Compound, Symmetry, System, Functional, Result
HfTiGe2O8, "C2/m, monoclinic", -, MN15-L, calculated band gap 2.46 eV
V-Cu compound V2Cu, "Fmmm, orthorhombic", -, WC, density of states within about 0.2 eV of the Fermi level 0.803 states/eV per atom; mean Fermi velocity 3.364 10⁵ m/s; shear modulus (Hill average) 58.95 GPa; Young's modulus (Hill average) 159.9 GPa; Poisson's ratio (Hill average) 0.356; longitudinal speed of sound in a polycrystal 5.996 km/s
Re-W-Cr compound ReWCr10, "P-1, triclinic", (001)-plane biaxial strain: +3%, BEEF-vdW, density of states within about 0.4 eV of the Fermi level 0.967 states/eV per atom
Ni-In compound Ni2In, "Pnma, orthorhombic", [001] axis strained uniaxially by +0.5%, r²SCAN, "density of states within about 0.4 eV of the Fermi level 0.743 states/eV per atom; energy relative to the unstrained cell 0.152 meV/atom; uniaxial stress, positive in tension 0.783 GPa"
Sc-Zn-Sn-Pb compound Sc6Zn6SnPb2, "C2/m, monoclinic", P = 6 GPa, r²SCAN, lattice constant a 7.755 Å; lattice constant b 13.40 Å; lattice constant c 5.326 Å; density 7.196 g/cm³; mean distance to the nearest neighbour 2.642 Å; shortest distance from Zn to its first shell of neighbours 2.431 Å
Ag5PO4F2, "Amm2, orthorhombic", -, HSE, longest distance from F to its first shell of neighbours 2.625 Å
NbTiMoS6, P3m1, -1% biaxial strain in the (0001) plane, rVV10, volume 19.0 Å³ per atom
Ca5Bi2O2, P4/mmm, "+3.6% biaxial strain in the (001) plane, other dimensions held", HSE, "calculated smallest direct gap 1.606 eV; median energy of the optical transitions 4.428 eV; energy relative to the unstrained cell 24.17 meV/atom; mean in-plane stress, positive in tension 4.219 GPa"